| formula | space group | theory | interband ε2 (0.5 eV) | interband ε2 (0.75 eV) | interband ε2 (1 eV) | interband ε2 (1.25 eV) | interband ε2 (1.5 eV) | interband ε2 (2 eV) |
|---|---|---|---|---|---|---|---|---|
| Ag2Ga3Al3 | C2/m | r2SCAN meta-GGA | 154 | 104 | 69 | 47 | 37 | 25 |